Simulation summary

Sc2CuAs (space group Cmcm) was studied in r2SCAN meta-GGA, where its compression modulus equals 82 GPa.
Within r2SCAN meta-GGA, Mg3N2 (space group R-3c) is found to have a compression modulus of 122 GPa.
orthorhombic HfZrNi2 (space group Pmma) was studied in r2SCAN meta-GGA, where its compression modulus equals 155 GPa.
Within r2SCAN meta-GGA, rhombohedral Hf21TlC14Sb13N (space group R3) is found to have a compression modulus of 44 GPa.
Ca5YGe3 (space group Imm2) was studied in GGA-PBEsol, where its compression modulus equals 42 GPa.
hexagonal RbHf2Zr2N5 (space group P63/mmc) was studied in r2SCAN meta-GGA, where its compression modulus equals 173 GPa.
hexagonal GaHf3N2 (space group P63/mmc) was studied in r2SCAN meta-GGA, where its compression modulus equals 197 GPa.
Within r2SCAN meta-GGA, BeB10C4 (space group C2) is found to have a compression modulus of 228 GPa.
Within r2SCAN meta-GGA, TiNbAl5Si (space group P4/mmm) is found to have a compression modulus of 130 GPa.
Rh4Sb3Te5 (space group R3) was studied in r2SCAN+rVV10, where its compression modulus equals 115 GPa.
GaTaF6 (space group R-3) was studied in r2SCAN meta-GGA, where its compression modulus equals 21 GPa.
Within r2SCAN meta-GGA, monoclinic Sc4Hf8Ta4C15 (space group P2/m) is found to have a compression modulus of 228 GPa.
Within r2SCAN+U, triclinic Cs8Mo3O12(AsO4) (space group P1) is found to have a compression modulus of 22 GPa.
Within DFT-LDA, monoclinic Pd5Cd (space group C2/m) is found to have a compression modulus of 201 GPa.
KNa(HNO3)4(NO3)2 (space group P1) was studied in r2SCAN+rVV10, where its compression modulus equals 14 GPa.
CaMg15Ge16AsN31 (space group P1) was studied in r2SCAN meta-GGA, where its compression modulus equals 150 GPa.